Simulation summary

bixbyite In2O3 in Ia-3, Mg on In's site, charge 0, spin 1/2, on the In site with 6 O at a mean 2.19 Å, about C2 symmetry, nucleus: In with 6 O at 2.12 to 2.23 Å, 2.23 Å from the atom with the most spin, mean of 2 alike by PBEsol on HSE06 geometries (remark: a lower, rearranged state exists; the isotropic part lacks core polarization) -> A_iso(¹¹⁵In) -55.2 MHz, axial component of the ¹¹⁵In hyperfine tensor, (A∥ − a_iso)/2 -1.40 MHz
InGaZnO4 in P2/m, N on O's site, Ga and Zn ordered in rows, charge 0, spin 1/2, on the O site with 2 Ga and 2 Zn at a mean 2.03 Å, about Cs symmetry, nucleus: In with 6 O at 2.14 to 2.22 Å, 3.22 Å from the atom with the most spin by PBEsol on HSE06 geometries (remark: the isotropic part lacks core polarization) -> A_iso(¹¹⁵In) -20.7 MHz, axial component of the ¹¹⁵In hyperfine tensor, (A∥ − a_iso)/2 -0.14 MHz
zinc blende InP in No. 216, indium–phosphorus divacancy, charge +1, spin 1/2, about Cs symmetry, nucleus: In with 4 P at 2.52 to 2.62 Å, 6.36 Å from the atom with the most spin, mean of 2 alike by DD-PBE0 on HSE06 geometries (remark: the isotropic part lacks core polarization) -> A_iso(¹¹⁵In) 35.0 MHz, axial component of the ¹¹⁵In hyperfine tensor, (A∥ − a_iso)/2 4.85 MHz